We ran MACE-MPA-0 (machine-learned potential) on Ga2AlB2As5 [P1] and found that its bulk modulus K is 72 GPa. When Ti3Co2Cu [P-3m1] is calculated with MACE-MPA-0 (machine-learned potential) (remark: without LO-TO splitting), the highest optical phonon frequency at Γ is 262 cm^-1. We ran PBEsol on Mg<sub>4</sub>Se<sub>2</sub>STe [I-42m, tetragonal] and found that its V/N is 26.8 Å³/atom. We ran r²SCAN+D3(BJ) on Nb2SSe3 [P3m1] and found that its ΔH<sub>f</sub> is -1.05 eV/atom. We ran rev-vdW-DF2 on ordered GaTe<sub>0.5</sub>S<sub>0.5</sub> [P6<sub>3</sub>mc, hexagonal] and found that its V/N is 26.3 Å³/atom. When Zr<sub>3</sub>TaSe<sub>8</sub> [C2/m, monoclinic] is calculated with r²SCAN+rVV10, the electronic DOS in a window of about ±0.4 eV centered on the Fermi energy is 0.322 states/eV per atom and the E − E(R-3m ordering) is -0.011 meV atom⁻¹. We ran PBEsol on KCdCO<sub>3</sub>Cl [P-6m2, hexagonal] and found that its electron band mass is 0.34 m0. We ran MGGAC on EuOBr [P4/nmm, tetragonal] (under uniaxial strain of +2.4% in the [001] direction, other dimensions fixed) and found that its magnetic moment per atom is 2.00 μB/atom. We ran HSE06 on VAs<sub>2</sub> [I4/mmm, tetragonal] and found that its electronic DOS in a window of about ±0.2 eV centered on the Fermi energy is 0.455 states/eV per atom, its mean Fermi velocity ⟨v<sub>F</sub>⟩ is 6.764 10⁵ m/s, its arithmetic mean of the Voigt and Reuss shear moduli is 77.66 GPa, its VRH-averaged elastic modulus E is 197.1 GPa, its elastic stiffness c11 is 265.8 GPa and its elastic stiffness c12 is 71.11 GPa. When La2Sc4As2S [Cm] is calculated with HSE06, the V/N is 24.1 Å³/atom. When Sr<sub>2</sub>Pt<sub>3</sub>LiSb<sub>4</sub> [P-4m2, tetragonal] is calculated with HSEsol, the V/N is 22.8 Å³/atom. We ran vdW-DF2 on Mo<sub>3</sub>Co<sub>4</sub>Ni<sub>5</sub> [P4/mmm, tetragonal] and found that its electronic DOS in a window of about ±0.4 eV centered on the Fermi energy is 1.300 states/eV per atom.